First-principles data

AlGa3P2SbAs [P1, No. 1], at 4 GPa; DFT (r2SCAN); hole mass (harmonic mean over directions) 0.216 m_e
SnPt2Se6 [C2/m], +1% uniaxial strain along [010], other dimensions held; DFT (LDA) (remark: doubtful: a control may not isolate what it is meant to, or may not be quite as described); hole mass (harmonic mean over directions) 0.411 m_e
CaNaAuGeS4 [C2]; DFT-PBEsol; hole mass (harmonic mean over directions) 0.881 m_e
BeCd3SeTe3 [Amm2]; DFT (r2SCAN); hole mass (harmonic mean over directions) 0.258 m_e
double perovskite YNaCs2Br6, +0.8% biaxial strain in the (001) plane; BLYP (remark: doubtful); hole mass (harmonic mean over directions) 1.579 m_e
CsMg2Cd2As3 [P-4m2]; rSCAN; hole mass (harmonic mean over directions) 0.444 m_e
CH4N2Se [Pmc2_1, No. 26]; r2SCAN+D3(BJ)-ATM+SOC (remark: doubtful); hole mass (harmonic mean over directions) 1.184 m_e
GaAlS2Se [Cmc2_1, No. 36], +1.6% biaxial strain in the (010) plane; vdW-DF-cx; hole mass (harmonic mean over directions) 0.791 m_e
PdBaS2 [Cmcm, No. 63], -3% biaxial strain in the (001) plane; DFT (r2SCAN) (remark: doubtful); hole mass (harmonic mean over directions) 1.283 m_e
Li5BiO5 [C2/m]; TASK; hole mass (harmonic mean over directions) 1.204 m_e
ordered Sn0.5Si0.5N [Ima2, No. 46], at 5 GPa; DFT-PBEsol (remark: doubtful); hole mass (harmonic mean over directions) 0.451 m_e
C6H4F8N2O6 [P-1, No. 2], +1.6% biaxial strain in the (100) plane, other dimensions held; r2SCAN+D3(BJ) (remark: doubtful); hole mass (harmonic mean over directions) 7.551 m_e
SnBaO3 [P4/mmm, No. 123], on the lattice of BaTiO3; WC; hole mass (harmonic mean over directions) 0.904 m_e
BaLi2SiO4 [I-42m, No. 121], -1% biaxial strain in the (100) plane; TASK (remark: doubtful); hole mass (harmonic mean over directions) 1.236 m_e
C4O2S4 [P2_1/c, No. 14], at 1.5 GPa; r2SCAN+D3(BJ)-ATM; hole mass (harmonic mean over directions) 2.565 m_e
ordered Mo0.75W0.25Te2 [Imm2, No. 44], -0.75% biaxial strain in the (010) plane; MS2; hole mass (harmonic mean over directions) 0.642 m_e
BiTaLi6O8 [Fmm2, No. 42], -3% uniaxial strain along [010], other dimensions held; DFT (r2SCAN) (remark: doubtful); hole mass (harmonic mean over directions) 2.586 m_e
LuLiS2 [R-3m, No. 166], -4.5% biaxial strain in the (0001) plane, other dimensions held; DFT (r2SCAN); hole mass (harmonic mean over directions) 0.523 m_e; energy relative to the unstrained cell 43.87 meV/atom; mean in-plane stress, positive in tension -8.838 GPa
Be2KBO3H2 [R32, No. 155]; DFT-PBEsol; hole mass (harmonic mean over directions) 1.932 m_e
BaAlGeH [P3m1], +1.5% uniaxial strain along [0001], other dimensions held; DFT-PBEsol; hole mass (harmonic mean over directions) 0.575 m_e; energy relative to the unstrained cell 0.757 meV/atom; uniaxial stress, positive in tension 0.917 GPa
Li2O [Pnma], +1.5% uniaxial strain along [001]; DFT (r2SCAN); hole mass (harmonic mean over directions) 1.560 m_e
Cd3MgSe2Te2 [P3m1, No. 156]; DFT-PBEsol; hole mass (harmonic mean over directions) 0.236 m_e
MoCaBa2O6 [C2/m, No. 12]; LAK (remark: doubtful); hole mass (harmonic mean over directions) 4.191 m_e
post-aragonite CaCO3 [Pmmn, No. 59]; r2SCAN+rVV10; hole mass (harmonic mean over directions) 1.426 m_e